Calculated properties

Calculations on Y3Co2Te2 (P-3m1) with r2SCAN+rVV10 yield a shear modulus of 39 GPa and a Young's modulus (Y) of 100 GPa.

Calculations on TiNi9Ge2 (Cmmm) with r2SCAN meta-GGA yield a shear modulus of 93 GPa and a Young's modulus (Y) of 243 GPa.